Computed values

formula  symmetry  functional  result
Y4AlSi4  C2/m  DFT (r2SCAN)  perceptual lightness L* 75; a* -1; yellowness (b*) 2; C* 2
triclinic Ba2Cu3F14Mg  #2  DFT (r2SCAN)  density-of-states mass of conduction electrons 12 m_0; Nc at 300 K 9.8e+20 cm⁻³; energy separation to the next conduction band of the same spin 0.07 eV; hole DOS effective mass 22 m_0; Nv at 300 K 2.6e+21 cm⁻³; VB1–VB2 splitting in the spin channel of the VBM 0.00 eV